Calculated properties

Formula  Symmetry  Theory  Remark  Highest phonon wavenumber at q = 0 (without LO–TO splitting) [cm^-1]
Ba2V2O7  P-1  DFT (r2SCAN)  without LO-TO splitting  935